Computed values

monoclinic CdSnSbAs (Cc)
functional: r2SCAN+rVV10
rigidity modulus: 22.4 GPa
E: 58.7 GPa
negative ratio of transverse to axial strain: 0.31
mass density: 5.72 g/cm3
bulk modulus B: 50.6 GPa
universal elastic anisotropy (AU): 0.73

monoclinic CuSb(PO4)2 (P2_1/m)
functional: r2SCAN
rigidity modulus: 32.7 GPa
E: 77.1 GPa
negative ratio of transverse to axial strain: 0.18
mass density: 4.22 g/cm3
bulk modulus B: 35.8 GPa
universal elastic anisotropy (AU): 1.2

half-Heusler TiCoSb
functional: r2SCAN
rigidity modulus: 84.9 GPa
E: 215 GPa
negative ratio of transverse to axial strain: 0.27
mass density: 7.57 g/cm3
bulk modulus B: 154 GPa
universal elastic anisotropy (AU): 0.11
lab value: Young's modulus = 196 GPa (half-Heusler, polycrystal, spark plasma sintered, PEM)

monoclinic BaLa3Au4 (Pm)
functional: r2SCAN
rigidity modulus: 16.3 GPa
E: 44.7 GPa
negative ratio of transverse to axial strain: 0.38
mass density: 9.68 g/cm3
bulk modulus B: 59.6 GPa
universal elastic anisotropy (AU): 0.28

orthorhombic Y4NiGe8 (Pmm2)
functional: r2SCAN
rigidity modulus: 53.0 GPa
E: 131 GPa
negative ratio of transverse to axial strain: 0.24
mass density: 6.28 g/cm3
bulk modulus B: 82.7 GPa
universal elastic anisotropy (AU): 0.53

triclinic Ti2Ta2Nb5 (P-1)
functional: r2SCAN
rigidity modulus: 38.3 GPa
E: 107 GPa
negative ratio of transverse to axial strain: 0.39
mass density: 9.55 g/cm3
bulk modulus B: 164 GPa
universal elastic anisotropy (AU): 0.28

V5Mo4Mn (P4/mmm)
functional: r2SCAN
rigidity modulus: 74.3 GPa
E: 197 GPa
negative ratio of transverse to axial strain: 0.33
mass density: 8.14 g/cm3
bulk modulus B: 188 GPa
universal elastic anisotropy (AU): 0.77

orthorhombic Ta5Ge (Cmmm)
functional: r2SCAN
rigidity modulus: 64.4 GPa
E: 175 GPa
negative ratio of transverse to axial strain: 0.36
mass density: 15.5 g/cm3
bulk modulus B: 201 GPa
universal elastic anisotropy (AU): 2.2